Calculated properties

Calculations on hexagonal Ru2SrO6 (P63/mcm) with r²SCAN yield an enthalpy of formation of -1.57 eV per atom.
With HSE06, we obtain for tetragonal Ru4CrTi3 (P4/mmm) (remark: doubtful: it includes the strain energy of another functional's geometry) an enthalpy of formation of -0.69 eV per atom.